Simulation summary

Se2S [C2] was studied in PET-OMAD-S+D3(BJ) (machine-learned potential) (remark: doubtful: it relaxed to a cell whose proportions differ from the given one's by over 8%), where its enthalpy of mixing ΔH_mix with respect to pure P3221 selenium and P3221 sulfur equals 23.80 meV/atom.